crystal  symmetry  case  functional  volume per atom [Å^3/atom]
PtZn2Ag2  Cm  -  HSEsol  15.0
Hf3PtSe8  P1  -  rev-vdW-DF2  24.1
ZnAs2Te  R3m  ε_biax = +0.5% in the (0001) plane  r2SCAN+D4  25.1
MgGa2SiAs4  Ama2  -  PET-OMAD-S (machine-learned potential)  23.2
TeF6  Im-3m  at 6 GPa  r2SCAN+D3(BJ)  14.3
Pb3Cd2S5  I4/mmm  -  DFT (PBEsol)  23.5
Mg6ZnAl  Cmmm  ordered variant in Cmmm  DFT (PBEsol)  20.2
BaSbH  P1  -  SevenNet-0 (machine-learned potential)  29.6
MgHgZn2TeSe3  Cm  ε_biax = +1.5% in the (001) plane  PET-OMat-S (machine-learned potential)  27.9
AsOF  Cc  under 4 GPa  MACE-MPA-0+D3(BJ) (machine-learned potential)  14.6
Pb4SSe2Te  F222  -  PET-OMAD-S (machine-learned potential)  29.2
PtAuPb2  P-3m1  -  PET-OMAD-S (machine-learned potential)  23.4